| crystal | symmetry | method | result |
|---|---|---|---|
| RuSi | F-43m | r²SCAN | mean atomic volume 18.4 Å³ per atom |
| GeC3O8 | C2, monoclinic | LDA | effective mass of electrons 0.91 m0 |